c-boron nitride, carbon–vacancy defect pair (CN–VB), charge 0, spin 1, about C3v symmetry, nucleus: N with 4 B at 1.56 to 1.58 Å, 2.47 Å from the atom with the most spin, mean of 3 alike; r2SCAN on HSE06 geometries; quadrupole coupling eQVzz/h of ¹⁴N: 0.24 MHz; net spin on the atom (in its Voronoi cell): 0.036 electrons
single oxygen vacancy near the interface between (100)-oriented orthorhombic HfO2 and the amorphous SiO2 beneath it, a-SiO2 side, 5.7 Å from interface 1, site with 2 Si nearest neighbors; hybrid DFT (HSE06) (remark: one site in one model); net spin moment (charge state +2): 0.00 μB; shortest distance across the vacancy, Si-Si (charge state +2): 3.15 Å
amorphous HfO2 surface with 6.7 OH groups per nm², band of the bend of OH bonded to two Hf (mixed with the antisymmetric Hf-O stretch of OH bonded to two Hf; the 5th highest in wavenumber of 5 such; one mode per cell) at the reacting site before the step O-HfCl3* + H2O → O-HfCl2(OH)* + HCl (earlier: HfCl4 binds at O-H and loses Cl as HCl), slab model with a cell area of 1.2 nm²; r2SCAN+rVV10 (remark: one small patch, and a learned potential made the glass); share of the named motion in the band: 73 %
the first intermediate in the aqueous cleavage of the Si-O bond of Si(CF3)(OH)2-OSiH3 (a cluster model of a low-k film or a silane's monolayer) by H3PO4, 3 further explicit waters, etchant at 1 mol/L, associative path; at this point: adduct; ωB97M-V/SMD//B3LYP-D4; Si-O Wiberg bond order (bond to the leaving group): 0.67; intrinsic atomic orbital charge on the central Si: 1.74 e; intrinsic atomic orbital charge on the leaving O: -1.02 e
amorphous 2:1:2 indium-gallium-zinc oxide, O atom (bonded to 2 In and 1 Ga; 3.70 Å from the defect) at an O vacancy holding one H (charge +1; as H on metal; the missing O was bonded to 1 Ga and 3 Zn; nearest metals Zn at 2.0 Å, Zn at 2.2 Å, Ga at 2.3 Å, Zn at 2.7 Å and Zn at 3.3 Å); HSE06 on r2SCAN geometries (remark: such values missed their lab check; a learned potential made the glass); quadrupole coupling C_Q of ¹⁷O: 5.67 MHz
V_O defect in the interface region of a-Hf0.5Zr0.5O2 on a-SiO2, 0.3 Å into the amorphous Hf0.5Zr0.5O2 from interface 1, total charge +2, reaction: H in the O vacancy + H on a nearby anion → the vacancy + H2; hybrid DFT (HSE06) (remark: one path at one site in one model; may include a change elsewhere in the stack; not checked against measurements); forward barrier: 2.03 eV; reverse barrier: 1.67 eV; reaction energy (final less initial state): 0.36 eV
W (Pm-3n), He trapped at a vacancy, the lowest of the inequivalent W sites, He next to 14 W; DFT (r2SCAN); vibrational energy ħω of He in the fixed host (lowest of three modes): 34 meV; vibrational energy ħω of He in the fixed host (middle of three modes): 64 meV; vibrational energy ħω of He in the fixed host (highest of three modes): 64 meV
TiN(111), with a full layer of NH in the places of the next N, reaction N-H* + SiH2(NEt2)2 → N-SiH2(NEt2)* + HNEt2 (first ligand exchange), 0.93 nm² simulation cell; transition-state theory on r2SCAN+rVV10 (remark: this method missed its lab check on barriers; a higher saddle may lie on the way; crowded by its periodic images; the products lie above the transition state); log10 of the rate constant of crossing the barrier in s⁻¹ (from the adsorbed state, 100 °C): 0.0; log10 of the rate constant of crossing the barrier in s⁻¹ (from the adsorbed state, 200 °C): 2.5; log10 of the rate constant of crossing the barrier in s⁻¹ (from the adsorbed state, 300 °C): 4.1; log10 of the rate constant of crossing the barrier in s⁻¹ (from the adsorbed state, 400 °C): 5.3
second transition state in the aqueous cleavage of the Ge-N bond of Ge(OH)3-NHGeH3 (a cluster model of germanium oxynitride) by H2O2 (keeping its O-O bond), 3 further explicit waters, etchant at 1 mol/L, associative path; at this point: Ge-O forms and 3 H transfers; B3LYP-D4/C-PCM; Ge-N distance (bond to the leaving group): 2.061 Å; magnitude of the imaginary frequency: 701 cm-1; Ge-O distance (forming bond): 2.004 Å; angle between the forming bond and the bond to the leaving group: 86 degrees
C (Fd-3m), Ge on C's site next to a vacancy of C, charge -1, spin 1/2, about C2h symmetry, nucleus: C with 4 C at 1.52 to 1.55 Å, 2.44 Å from the atom with the most spin, mean of 4 alike; DD-PBE0 on HSE06 geometries; isotropic ¹³C hyperfine coupling a: 8.74 MHz; axial ¹³C hyperfine coupling b (A∥ = a + 2b): 1.95 MHz; net spin on the atom (in its Voronoi cell): 0.013 electrons
gas-phase ligand exchange Mo(CH2CHCH2)Cp(CO)2 + SiH2I2 → MoCpI(CO)2 + SiH2ICH2CHCH2; ωB97M-V//ωB97X-D3(BJ) (remark: not checked against measurements); reaction enthalpy at 298 K: 60.6 kJ/mol; Gibbs energy of reaction at 100 °C and 1 bar: 45.9 kJ/mol; Gibbs energy of reaction at 200 °C and 1 bar: 42.9 kJ/mol; Gibbs energy of reaction at 300 °C and 1 bar: 40.0 kJ/mol; Gibbs energy of reaction at 400 °C and 1 bar: 37.3 kJ/mol
third transition state in the aqueous cleavage of the Si-O bond of Si(CH3)(OH)2-OSiH3 (a cluster model of a low-k organosilicate) by water, 2 further explicit waters, in pure water, associative path; at this point: Si-O breaks and 3 H transfers; B3LYP-D4/C-PCM; Si-O distance (bond to the leaving group): 1.842 Å; magnitude of the imaginary frequency: 594 cm-1